Computed values

PET-OMat-S (machine-learned potential) predicts that the (110) facet of ytterbium hexaboride (space group Pm-3m, cubic) (11.6 Å slab) has an E_surf of 2.34 J/m2. HSE06 predicts that the (010) facet of GaCo5Mn6 (space group Cmmm, orthorhombic) (12.0 Å slab) (remark: doubtful: it includes the strain energy of another functional's geometry) has an E_surf of 1.70 J/m2. SevenNet-l3i5 (machine-learned potential) predicts that the (11-20) facet of AuV4SiC2 (space group P-6m2, hexagonal) (5.8 Å slab) has an E_surf of 2.59 J/m2. r²SCAN gives the (0001) facet of Zr3NO (space group R-3, rhombohedral) (15.6 Å slab) an E_surf of 1.79 J/m2. EAM (force field) predicts that the (100) facet of Ag4AuPd (space group C2/m, monoclinic) (4.3 Å slab) has an E_surf of 1.09 J/m2. r2SCAN-L predicts that the (11-20) facet of ZnCo2ScGe2 (space group P-3m1, trigonal) (7.9 Å slab) (remark: doubtful: it includes the strain energy of another functional's geometry) has an E_surf of 1.52 J/m2. HSE12s predicts that the (101) facet of Ni8Sb (space group I4/mmm, tetragonal) (12.9 Å slab) (remark: doubtful: it includes the strain energy of another functional's geometry) has an E_surf of -0.28 J/m2. EAM (force field) predicts that the (100) facet of Au8Co (space group I4/mmm, tetragonal) (4.3 Å slab) (remark: not the ground state) has an E_surf of 1.20 J/m2. r²SCAN predicts that the (11-20) facet of AlMoN2 (space group P3m1, trigonal) (7.5 Å slab) has an E_surf of 1.23 J/m2. HISS predicts that the (100) facet of Cu5Rh (space group Cmmm, orthorhombic) (3.7 Å slab) (remark: doubtful: it includes the strain energy of another functional's geometry) has an E_surf of 1.61 J/m2. CHGNet 0.3.0 (machine-learned potential) gives the (100) facet of ReLa2O5 (space group I4/m, tetragonal) (8.9 Å slab) an E_surf of 0.72 J/m2. PBEsol predicts that the (11-20) facet of 3R-AgScO2 (4.8 Å slab) has an E_surf of 1.18 J/m2. MACE-MPA-0 (machine-learned potential) predicts that the (100) facet of Ni2YbP2 (space group I4/mmm, tetragonal) (9.6 Å slab) has an E_surf of 1.37 J/m2. MACE-MPA-0 (machine-learned potential) predicts that the (110) surface of AuAgCuIn3 (space group C2/m) (14.1 Å film) has an E_surf of 0.46 J/m2. r2SCAN+D4 predicts that the (11-20) surface of In5N3As2 (space group R-3m) (6.9 Å film) (remark: doubtful: it includes the strain energy of another functional's geometry) has an E_surf of 0.71 J/m2. PBEsol gives the (001) facet of Zr8Si (space group I4/mmm, tetragonal) (4.2 Å slab) an E_surf of 1.62 J/m2. PBEsol predicts that the (0001) facet of SnPt3 (space group P63/mmc, hexagonal) (9.2 Å slab) has an E_surf of 1.31 J/m2. vdW-DF2 predicts that the (010) facet of Zn2Pb3S5 (space group C2/m, monoclinic) (6.1 Å slab) (remark: doubtful: it includes the strain energy of another functional's geometry) has an E_surf of 0.40 J/m2. HSE12s gives the (100) surface of TiNi2Al5 (space group I4/mmm) (5.9 Å film) (remark: doubtful: it includes the strain energy of another functional's geometry) an E_surf of 1.91 J/m2. HSE06 gives the (111) surface of Mn3Ir (space group Pm-3m) (6.2 Å film) (remark: doubtful: it includes the strain energy of another functional's geometry) an E_surf of 1.51 J/m2. r²SCAN gives the (110) facet of Al2Ag5 (space group I4/mmm, tetragonal) (10.8 Å slab) an E_surf of 1.02 J/m2. PBEsol gives the (10-10) facet of Pt2Ca (space group P63/mmc, hexagonal) (13.9 Å slab) an E_surf of 1.41 J/m2. HSE06 gives the (11-20) facet of Sn2NiAuPd (space group P3m1, trigonal) (4.4 Å slab) (remark: doubtful: it includes the strain energy of another functional's geometry) an E_surf of 0.90 J/m2. MACE-MPA-0 (machine-learned potential) gives the (110) facet of CuAgCa4N2 (space group Amm2, orthorhombic) (7.1 Å slab) an E_surf of 0.96 J/m2.